According to HSE06, GeS₆Sn₂ (No. 162) has a calculated minimum direct band gap of 2.31 eV. According to r²SCAN+rVV10, ClCu₃I₂ (No. 9) has a density ρ of 5.55 g/cc, a decomposition energy (negative if stable) of 52 meV per atom and an atomisation energy per atom of 3.06 eV per atom. According to r²SCAN+rVV10, Be3ZnPo2Te2 (Pm) has a ΔEf of -0.29 eV per atom. According to r²SCAN, LaCoGe (P4/nmm) (no spin) has a ΔEf of -0.54 eV per atom. At the r²SCAN level, Be₃CaO₄ (No. 40) shows a magnetic moment of 0.00 μ_B/atom. According to PBEsol, Si(111) with coverages θ_H = 2/3 and θ_Br = 1/3 at strain ε = +2% (remark: counted from the hydrogen-terminated face) has a Δ(surface stress) of 0.0693 N/m. According to PBE, Ni3S4 (Fd-3m) has a density ρ of 4.78 g/cc, a decomposition energy (negative if stable) of -66 meV per atom, an atomisation energy per atom of 4.17 eV per atom and a Fermi-level density of states of 0.65 per eV per atom. In the lab, Ni3S4 (Fd-3m) shows a density of 4.77 g/cm³ (cubic, 298 K). According to PBE, AcPd (No. 225) has a magnetic moment of 0.00 μ_B/atom. According to r²SCAN+U, MnO₇V₂ (No. 149) has a largest local moment of 2.58 Bohr magnetons, a spontaneous magnetization of 0.00 T and a lowest energy among non-FM spin configurations, referenced to FM of -0.5 meV per magnetic atom. According to r²SCAN+U, Ba₂CoMnO₆ (No. 12) has a density ρ of 5.94 g/cc and a decomposition energy (negative if stable) of 4 meV per atom. At the r²SCAN level, O₉Si₂V₂ (No. 31) shows a ΔEf of -2.68 eV per atom. At the HSE06 level, Li8HgCd3Cl16 (C2/m) shows a calculated minimum direct band gap of 4.28 eV.